Computed values

HSE06 predicts that orthorhombic CaCd3O4 [Pmmm] has a calculated Eg^dir of 1.655 eV.